formula  case  method  remark  mean length of the stretching bonds [Å]
amorphous SiO2 with 4.1 OH per nm²  band of the Si-O stretch of O bonded to Mo and Si (mixed with the Si-O stretch of OH bonded to Si; 2 modes per cell) at the reacting site after the step O-H* + (O)2MoCl3* → (O)3MoCl2* + HCl (earlier: MoCl5 binds at O-H and loses Cl as HCl, then the grafted group loses Cl as HCl to another O-H), 1.5 nm² cell  PBEsol  one small patch, and a learned potential made the glass; the product may have lower forms  1.647